First-principles data

crystal & symmetry & system & method & remark & step-edge dipole p$_{step}$ per unit cell along the step (positive if the work function drops) [D] \\
\hline
nickel & Fm$\bar{3}$m & open [11$\bar{2}$] step on the (111) surface, vicinal model: unreconstructed (354), single-height steps, terrace width = 9.8 Å & RPBE on rescaled PBEsol geometries & such dipoles came out smaller than the few measured ones & 0.290 \\